## VSiO(PO4)2 [P4/ncc, No. 130], neutral oxygen vacancy defect, 4c position, (x, y, z) = (0.25, 0.25, 0.45), oxygen-rich environment
r2SCAN+U results
formation energy: 2.23 eV